DFT results

With r2SCAN, we obtain for a (100) slab of GaIn4Hf2 (P4/mbm) (10.0 Å slab) an E_vac − EF of 3.91 eV.

Calculations on Ba4Si2SeS7 (P1) with HSE06 yield a computed bandgap energy of 3.86 eV.

With SevenNet-0 (machine-learned potential), we obtain for Mn2GeSe4 (I-42m) (remark: not the ground state) a Voigt–Reuss–Hill shear modulus of 12.13 GPa, an E_VRH of 31.48 GPa, a C11 of 35.45 GPa, a C12 of 16.85 GPa, a C13 of 22.84 GPa and a C33 of 39.67 GPa.

Calculations on Cu replacing Zn (CuZn) in Zn2Ag2Au3 (C2/m) (1 out of 8) with PBEsol yield a substitutional energy of 0.44 eV.

With LDA, we obtain for a (100) slab of AlPd2ScSr (I-4m2) (8.5 Å slab) (remark: doubtful) a mean density of states in a window of roughly ±0.2 eV centred on EF of 0.772 states/eV per atom.

Calculations on S replacing Te (STe) (site 3 of 8) in Cd7MgTe8 (Cm) (1 out of 24) with r2SCAN yield a unit-cell edge length a of 7.984 Å, a unit-cell edge length b of 4.610 Å, a c lattice constant of 30.20 Å, a ⟨d⟩ from the doped site to its 4 NNs of 2.599 Å and an atomic volume change ΔΩ/Ω0 of -1.331 %.

With MS-B86bl, we obtain for a (110) film of InAuMgCa (film thickness ~12 Å, plane indexed on the ordered lattice) a mean density of states in a window of roughly ±0.2 eV centred on EF of 0.534 states/eV per atom.

With HSE06, we obtain for a (010) slab of BiRuSb (P21/c) (6.8 Å slab) an E_vac − E_VBM of 4.74 eV.